Calculated properties

m-HfO₂, pair made of a Cu interstitial and a Mg-for-Hf substitution (Cuᵢ–Mg(Hf)), charge +2, spin 1/2, about C1 symmetry, nucleus: Hf with 7 O at 2.06 to 2.18 Å, 2.17 Å from the atom with the most spin; PBEsol on HSE06 geometries (remark: hardly checked against measurements for such a metal; the isotropic part lacks core polarization); isotropic ¹⁷⁷Hf hyperfine coupling a -13.5 MHz; axial ¹⁷⁷Hf hyperfine coupling b (A∥ = a + 2b) -0.33 MHz
gaseous WCl5(NEt2)⁺, doublet, cation of: pentachloro(diethylamido)tungsten; ωB97X-D3(BJ) (remark: the ion is at best metastable); highest Hirshfeld spin population on one Cl atom 0.04; Hirshfeld spin population on the diethylamido ligand 0.93